DFT results

Within HSE06 on r2SCAN+rVV10 geometries, a 4-layer stack of BN in Ab Ca Ac Cb stacking (sites labeled bottom to top, uppercase for anions and lowercase for cations) (remark: not checked against measurements) is found to have a mean electrostatic potential at layer 2's atoms minus layer 1's (from the bottom) of -88.5 mV, a mean electrostatic potential at layer 3's atoms minus layer 2's (from the bottom) of -0.1 mV and a mean electrostatic potential at layer 4's atoms minus layer 3's (from the bottom) of 88.7 mV.